1. Cd₂SeS (space group P4̄m2), SL with (m, n) = (3, 3): DFT-HSE06 calculated band gap 1.71 eV
2. ZrIr₂Ga (space group P4/mmm): DFT-HSE06 (remark: without LO-TO splitting) highest Γ-point phonon frequency 227 cm⁻¹
3. Cu2CdGeSe3Te (space group Cm): evGW@r²SCAN calculated band gap 0.29 eV
4. TaS₂F (space group Imma): DFT-PBEsol ΘD (elastic) 361.5 K
5. BaSr₅Si₂O₁₀ (space group Fmm2): DFT-PBEsol formation energy per atom -3.00 eV/atom
6. Sr₂PtH₄ (space group I4/mmm), (001)-plane biaxial strain: +2%, cell clamped out of plane: DFT-HSE06 (remark: without LO-TO splitting) highest Γ-point phonon frequency 2049 cm⁻¹
7. AlB₂N₂P (space group I4̄m2), ε_[110] = +3%, uniaxial: DFT-r2SCAN energy difference ΔE with respect to the unstrained lattice 8.361 meV per atom, uniaxial stress σ (positive in tension) 9.910 GPa
8. SnSi₃ (space group Pmmn): DFT-HSE06 calculated band gap 0.82 eV
9. RuCuTi₂ (space group Fm3̄m): MS-B86bl average DOS within approximately ±0.2 eV of the Fermi level 0.736 states/eV per atom, average band velocity magnitude at EF 3.134 10⁵ m/s
10. MoW₂Co (space group Ama2): DFT-PBEsol E_mix (ref. Mo₃Co and W₃Co, both Pm3̄n) -3.97 meV per atom, polycrystalline Poisson's ratio ν (Hill average) 0.298, polycrystalline longitudinal elastic wave velocity vl 5.577 km/s, transverse wave speed cT in a polycrystalline solid 2.990 km/s, ΘD (elastic) 409.3 K
11. AlVO4 (space group F-43m): evGW0@PBEsol calculated Eg^dir 7.628 eV
12. CdB2O4 (space group Cccm), +1.6% uniaxial strain along [100], other dimensions held: r²SCAN+D3(BJ)-ATM energy difference ΔE with respect to the unstrained lattice 3.605 meV per atom, uniaxial stress σ (positive in tension) 7.709 GPa
13. CaNiSi₃ (space group I4mm): SevenNet-0 (machine-learned potential) formation energy per atom -0.51 eV/atom
14. GeSbS3 (space group R-3): HSE06+D3(BJ) (remark: doubtful: the reference from which the result counts may be unsound) formation energy per atom -0.34 eV/atom
15. SrHfV₂O₈ (space group C2/m): PET-OMat-S (machine-learned potential) G_Hill 30.85 GPa, VRH-averaged elastic modulus E 78.00 GPa, polycrystalline Poisson's ratio ν (Hill average) 0.264, polycrystalline longitudinal elastic wave velocity vl 4.746 km/s, transverse wave speed cT in a polycrystalline solid 2.686 km/s, ΘD (elastic) 352.6 K
16. Ba₂ZnWO₆ (space group Fm3̄m): DFT-HSE06 calculated band gap 4.51 eV